{"formula": "ErH2 on top of AlN(10-10)", "xc": "r2SCAN with HSE06 band edges", "remark": "this method failed its lab check; 4f levels left out", "n-type barrier height [eV]": 2.24, "p-type barrier height [eV]": 3.37}